Simulation summary

Calculations on PtPdIn in #12 with DFT-PBEsol (remark: without LO-TO splitting) yield a highest zone-center phonon of 192 cm⁻¹.